DFT results

Crystal & Case & Theory & Result \\
\hline
Si(100)-(2×1), with one OH and one H on each dimer, and every OH on the same side of the row & reaction O-H* + AlMe3 → O-AlMe2* + CH4 (first ligand exchange), 1.18 nm² cell & r²SCAN+rVV10 & ΔZPE‡ relative to the adsorbed pre-reaction complex -0.13 eV; ΔZPE‡ relative to the separated reactants -0.04 eV; ΔE$_{ZPE}$ for reactant adsorption before reaction 0.09 eV; ZPE contribution to ΔE$_{rxn}$ (separated products relative to separated reactants) 0.06 eV \\
α-quartz SiO2(0001) with 9.7 geminal silanols per nm² & etch step (*O)2SiF2 + CH3F(g) → (*O)SiF3 + *OCH3 (CH3F breaking the Si-O back bond), 1.44 nm² cell & r²SCAN+rVV10 & vibrational zero-point correction to ΔE‡ with respect to the pre-reaction adsorption complex -0.05 eV; ZPE correction to E$_{TS}$ (referenced to the separated reactants) -0.01 eV; ΔZPE_ads (before reaction) 0.03 eV; ZPE correction to the reaction energy (separated reactants → product) 0.09 eV \\